Simulation summary

Formula	Symmetry	System	Method	Remark	Result	measured
Cd₅OTe₄	I-4m2	-	hybrid DFT (HSE06)	-	formation energy per atom -0.59 eV atom⁻¹	-
V₆Zn₂C	I4/mmm	-	DFT (r2SCAN)	-	formation energy per atom -0.18 eV atom⁻¹	-
CaBiO₂Cl	P2₁/m	-	hybrid DFT (HSE06)	-	calculated band gap 4.64 eV	-
RaSnCl5F	Cm	-	DFT (PBEsol)	-	average electronic part of the relative permittivity 3.291; mean long-wavelength refractive index 1.814	-
Sc2TeSe	P-6m2	+4.5% uniaxial strain along [0001]	DFT (r2SCAN)	-	D(E) averaged from about 0.2 eV below to about 0.2 eV above EF 0.759 states/eV per atom; ⟨vF⟩ 2.980 10⁵ m/s; isotropically averaged Drude plasma energy 2.970 eV; in-plane Drude plasma frequency 2.853 eV; intraband plasma frequency ωp (E ∥ c) 3.192 eV; direction-averaged ρλ 19.96 10⁻¹⁶ Ω m²	-
Rb2AuAgTe2	C2/m	-	hybrid DFT (HSE06)	-	calculated band gap 2.13 eV	-
anti-CdI2-type Ti₂O	-	-	HSE12s	-	D(E) averaged from about 0.2 eV below to about 0.2 eV above EF 0.244 states/eV per atom; ⟨vF⟩ 5.688 10⁵ m/s	-
AlHfIr₂	Fm-3m	-	SOGGA11	-	volume per atom 15.9 Å³/atom	-
InSe	C2/m	+1.5% biaxial strain in the (100) plane	r²SCAN+D3(BJ)	doubtful: it relaxed to a cell whose proportions differ from the given one's by over 8%; without LO-TO splitting	ω_max(Γ) 221 cm-1	unstrained InSe (γ (3R), R3m): highest zone-centre phonon 225 cm⁻¹ (single crystal, A1 nonpolar mode, Raman scattering)
Pd₄InGaAl₄	C2/m	-	DFT (r2SCAN)	-	formation energy per atom -0.68 eV atom⁻¹	-
PtS2Cl2	C2/m	-	DD-PBE0	-	calculated band gap 1.33 eV	-
GaAlN₂	P4/mmm	-	HSE06+BSE	-	589 nm refractive index with excitonic contributions included 2.529	-
MoRh₃Ga₂	P4/mmm	-	HSEsol	-	volume per atom 13.4 Å³/atom	-
Mg₂Hf₂GeO₈	C2	-	AM05	doubtful	hole conductivity effective mass (directional harmonic mean) 2.194 m₀	-
Mg₂CoZn₂In	C2/m	-	PET-OMat-S (machine-learned potential)	-	bulk modulus B 74 GPa	-
Mg₄CdZnO₆	P-3m1	-	hybrid DFT (HSE06)	-	calculated band gap 3.86 eV	-
Au₂Tl₂I₃Br₅	P1	(001) in-plane biaxial strain of -1.5%	rVV10	without LO-TO splitting	ω_max(Γ) 217 cm-1	-
SrCa2TeO6	R-3	-	optPBE-vdW	-	calculated minimum vertical band gap 3.447 eV	-
CsRbCa₂AsSb	P4mm	-	DFT (PBEsol)	-	static dielectric constant κ 12.3	-
BiTlF6	R-3	+1.2% biaxial strain in the (10-10) plane	PBE0	-	calculated band gap 4.31 eV	-
ZnPbTe2	P-4m2	-	SevenNet-l3i5+D3(BJ) (machine-learned potential)	-	volume per atom 36.3 Å³/atom	-
BaSr₂CaTe₄	P2/m	-	DFT (r2SCAN)	doubtful	electron effective mass 0.37 m₀	-
MgScZr2C	P4/mmm	-	DFT (PBEsol)	without LO-TO splitting	ω_max(Γ) 538 cm-1	-
Ti₃TaNb₂Mo₃Al₃	Cmm2	-	hybrid DFT (HSE06)	-	calculated band gap 0.00 eV	-